Computed values

Compound & Space group & System & Functional & Near-Fermi-level density of states (DOS, window half-width ≈ 0.4 eV) [states/eV per atom] \\
\hline
Ag$_{7}$Pt & Fm$\bar{3}$m, no. 225 & neutral nitrogen interstitial defect (N$_{i}$), supercell of 32 atoms & GGA-PBEsol & 0.280 \\
AlIrTaTc & F$\bar{4}$3m, no. 216 & niobium-for-tantalum substitution (NbTa), 12.5% Nb substitution & AM05 & 0.096 \\
ordered Zr$_{3}$Ga$_{0.5}$Al$_{0.5}$ & P$\bar{6}$m2, no. 187 & neutral gallium antisite on the zirconium site (GaZr) (site 1 of 2), supercell of 48 atoms & DFT-LDA & 0.913 \\
Ga$_{2}$Pt$_{9}$Y & P4/mmm, no. 123 & neutral hydrogen interstitial defect (H$_{i}$), supercell of 24 atoms & GGA-PBEsol & 0.503 \\